First-principles data

r²SCAN+rVV10 gives orthorhombic SnSb<sub>2</sub>Se<sub>3</sub>S [#26] an average volume per atom of 27 A^3/atom.